ordered Hf<sub>0.125</sub>Ti<sub>0.875</sub>Si (Pm, #6) (-3% biaxial strain in the (001) plane) was studied in PBEsol, where its maximum distance from Ti to its first-shell neighbors equals 2.802 Å and its ε<sub>zz</sub> (z normal to the (001) plane) equals 2.930 %.
Ti<sub>3</sub>VO<sub>8</sub> (C2/m, #12) (+0.75% biaxial strain in the (100) plane) was studied in PBEsol, where its maximum distance from Ti to its first-shell neighbors equals 1.983 Å and its ε<sub>zz</sub> (z normal to the (100) plane) equals -0.967 %.
Within PBEsol, Zr<sub>2</sub>TiNiSi<sub>4</sub> (Pm, #6) (-2% biaxial strain in the (010) plane) is found to have a maximum distance from Ti to its first-shell neighbors of 2.752 Å and an ε<sub>zz</sub> (z normal to the (010) plane) of 1.800 %.
Within PBEsol, ordered TiVSi<sub>1.5</sub>Ge<sub>0.5</sub> (Pmm2, #25) (+1.5% uniaxial strain along [001]) is found to have a maximum distance from Ti to its first-shell neighbors of 2.936 Å and a mean transverse normal strain of -0.599 %.
HfZr2TiO8 (Pm) (-1.5% biaxial strain in the (100) plane) was studied in PBEsol, where its maximum distance from Ti to its first-shell neighbors equals 2.283 Å and its ε<sub>zz</sub> (z normal to the (100) plane) equals 0.904 %.
Within PBE, TiMo (Cmmm, #65) (+0.5% biaxial strain in the (001) plane) is found to have a maximum distance from Ti to its first-shell neighbors of 3.194 Å and an ε<sub>zz</sub> (z normal to the (001) plane) of -0.512 %.
Sr4ZrTi3O12 (Pmmm) (at 4 GPa) was studied in PBEsol, where its maximum distance from Ti to its first-shell neighbors equals 1.974 Å and its volume change equals -2.126 %.
Within PBE, TiSi (Cmmm, #65) (+4.5% biaxial strain in the (001) plane) is found to have a maximum distance from Ti to its first-shell neighbors of 2.916 Å and an ε<sub>zz</sub> (z normal to the (001) plane) of -3.741 %.
Within PBE, Ba<sub>2</sub>SrTi<sub>3</sub>O<sub>9</sub> (Cmmm, #65) is found to have a maximum distance from Ti to its first-shell neighbors of 2.018 Å.
ordered Zr<sub>0.25</sub>Ti<sub>0.75</sub>Si (Pm, #6) (+2.4% biaxial strain in the (001) plane) was studied in PBEsol, where its maximum distance from Ti to its first-shell neighbors equals 2.817 Å and its ε<sub>zz</sub> (z normal to the (001) plane) equals -1.973 %.
Ti<sub>4</sub>VCN<sub>4</sub> (Immm, #71) was studied in r²SCAN, where its maximum distance from Ti to its first-shell neighbors equals 2.149 Å.
Ba<sub>3</sub>TaTi<sub>2</sub>O<sub>9</sub> (Cmmm, #65) (+0.5% uniaxial strain along [001]) was studied in PBEsol, where its maximum distance from Ti to its first-shell neighbors equals 2.041 Å and its mean transverse normal strain equals -0.122 %.
Ti3PtSi4 (P21/m) (+1.2% uniaxial strain along [100]) was studied in PBE, where its maximum distance from Ti to its first-shell neighbors equals 2.905 Å and its mean transverse normal strain equals -0.428 %.
Hf<sub>2</sub>TiO<sub>6</sub> (Immm, #71) was studied in PBEsol, where its maximum distance from Ti to its first-shell neighbors equals 2.127 Å.
ordered TiSi<sub>0.5</sub>Ge<sub>0.5</sub> (Pmmm, #47) was studied in PBEsol, where its maximum distance from Ti to its first-shell neighbors equals 2.877 Å.
TiO<sub>2</sub>-B (+0.8% biaxial strain in the (001) plane) was studied in PBEsol, where its maximum distance from Ti to its first-shell neighbors equals 2.127 Å and its ε<sub>zz</sub> (z normal to the (001) plane) equals -0.606 %.
Within r²SCAN, WTiO<sub>4</sub> (Pmn2<sub>1</sub>, #31) is found to have a maximum distance from Ti to its first-shell neighbors of 2.052 Å.